formula & symmetry & system & method & magnetic moment [μB per atom] \\
\hline
FeH$_2$O$_2$ & - & freestanding sheet, under an in-plane biaxial strain of -1% & HSE06 & 0.80 \\
CoNiRu$_2$ & P-6m2 & - & WC & 0.00 \\